DFT results

* TaW2 (space group Fmmm), (100) surface, 4.8 Å film: DFT-PBEsol (remark: doubtful: the cells may differ in a second way, such as a distortion that only some of them made, so their differences needn't come from the stated change) E_surf 3.97 J/m2
* (112̄0) Nb₂CO surface (space group P6̄m2, #187), 7.5-Å-thick slab: DFT-PBE E_surf 2.48 J/m2
* (010) ordered Zr₀.₅Ti₀.₅O₂ surface (space group P2/c, #13), 11.0-Å-thick slab: DFT-PBE E_surf 1.42 J/m2
* (112̄0) Al₆Ni surface (space group R3̄m, #166), 5.6-Å-thick slab: DFT (r2SCAN) (remark: doubtful: it includes the strain energy of another functional's geometry) E_surf 1.22 J/m2
* CeLaAl2Si2 (space group Imm2), (010) surface, 8.5 Å film: PET-OMat-S (machine-learned potential) E_surf 1.05 J/m2
* (001) W₂Al surface (space group Fmmm, #69), 19.6-Å-thick slab: DFT (r2SCAN) (remark: doubtful: it includes the strain energy of another functional's geometry) E_surf 3.96 J/m2
* (0001) ilmenite-type zinc tin trioxide surface (space group R3̄, #148), 19.1-Å-thick slab: PBEsol+D3(BJ) (remark: doubtful: it includes the strain energy of another functional's geometry) E_surf 0.72 J/m2
* (101̄0) NiPdSi surface (space group P6̄2m, #189), 10.6-Å-thick slab: MACE-MPA-0 (machine-learned potential) E_surf 1.66 J/m2